First-principles data

[PET-OMAD-S (machine-learned potential)] Sn₃C₄Si₃ [Imm2]: min. optical phonon freq. at Γ (imag. as negative) = -25.31 cm^-1